Calculated properties

* NiCO3 (R-3c), +2% uniaxial strain along [1-100], other dimensions held: r2SCAN (remark: not the ground state; doubtful) me* 3.00 mₑ
* triclinic WSBr₄ (P1̄): LDA me* 4.38 mₑ